vdW-DF-cx run on SnGeSiN4 [Imma, No. 74] (remark: doubtful: it includes the strain energy of another functional's geometry) finished: formation energy = -0.3 eV/atom
GGA-PBEsol run on AlV2 [I4/mmm, No. 139] (remark: without LO-TO splitting) finished: highest zone-center phonon = 353 cm-1
GGA-PBEsol run on Lu2ZnIn [P4/mmm] finished: volume = 22 Å³/atom
PET-OMat-S (machine-learned potential) run on PbGe7 [Pmm2, No. 25] (remark: metallic, and in good metals electrons carry most of the heat; the lattice part leaves out scattering by electrons, so may be too high) finished: lowest optical phonon at the zone centre (negative if imaginary) = 39.67 cm⁻¹, mean lattice thermal conductivity at 300 K = 11.31 W/(m K), mean lattice thermal conductivity at 300 K with a single isotope of each element = 11.85 W/(m K)
MACE-MPA-0 (machine-learned potential) run on ScCaAs [P4/nmm, No. 129] finished: bulk modulus = 55 GPa
PET-OMat-S (machine-learned potential) run on SnPb2Se3 [Pmmn, No. 59] finished: volume = 29 Å³/atom
HSE run on C40 niobium digermanide (remark: doubtful: the average over energy may be far from the value at the Fermi level itself, and can even change the other way) finished: density of states within about 0.2 eV of the Fermi level = 0.330 states/eV per atom
GGA-PBEsol run on HgMg2BN3 [P63/mmc, No. 194] (remark: without LO-TO splitting) finished: highest zone-center phonon = 1740 cm-1
GGA-PBEsol run on H-LaBO3 [P21/m] finished: shear modulus (Hill average) = 44.53 GPa, Young's modulus (Hill average) = 117.8 GPa, Poisson's ratio (Hill average) = 0.322, longitudinal speed of sound in a polycrystal = 5.703 km/s, transverse speed of sound in a polycrystal = 2.920 km/s
HSE06@PBE run on SrNaCO3F [P-6m2, No. 187] finished: calculated band gap = 5.3 eV
GGA-PBEsol run on LiIBr2 [P63/mmc], +2% uniaxial strain along [1-100] finished: calculated band gap = 0.6 eV
r2SCAN+SOC run on Ga2ZnZr [P4/mmm, No. 123] finished: volume = 17 Å³/atom
HSE run on CaSbNO2 [Ima2, No. 46] finished: volume = 12 Å³/atom
GGA-PBEsol run on BiScO3 [Cc, No. 9], +1.5% equibiaxial strain in (001) finished: energy relative to the unstrained cell = 2.830 meV/atom, mean in-plane stress, positive in tension = 2.197 GPa
HSE run on Cu3Ba [R-3m, No. 166] finished: volume = 22 Å³/atom
rSCAN run on Sc2SbTe [R3m, No. 160] finished: density of states within about 0.2 eV of the Fermi level = 0.681 states/eV per atom, mean Fermi velocity = 2.903 10⁵ m/s